Computed values

## ordered In0.25Ga0.75S in P3m1, no. 156, (0001) plane strained biaxially by +1%
r2SCAN+D3(BJ) results
orientationally averaged effective hole mass (harmonic average): 0.451 m_0
E_strain: 1.696 meV per atom
mean in-plane stress (negative in compression): 1.286 GPa

## NbCrCSi in Pmm2
PBE results
formation enthalpy: 0.00 eV atom⁻¹

## Co2Fe2Ni in R3m, no. 160, uniaxially strained by -1.5% along [11-20]
PBEsol results
magnetic moment: 1.71 Bohr magnetons per atom

## Ge2SbScSe5 in P3m1, no. 156
r2SCAN results
calculated direct gap E_g,dir: 0.757 eV

## In2TeS in Ima2
PET-MAD-S 1.6 (machine-learned potential) results
formation enthalpy: -0.47 eV atom⁻¹

## ordered K0.5Li0.5NbO3 in R32, no. 155, at p = 12 GPa
HSE06@PBE results
calculated E_g: 3.99 eV

## ordered Sn0.5Si2Ge1.5C in Cm, no. 8, uniaxially strained by +2% along [001]
WC results
average DOS within approximately ±0.2 eV of the Fermi level: 0.130 states/eV per atom

## LuTiSeO6 in P312, at 12 GPa
r2SCAN results
remark: doubtful: the average over energy may be far from the value at the Fermi level itself, and can even change the other way
average DOS within approximately ±0.2 eV of the Fermi level: 0.455 states/eV per atom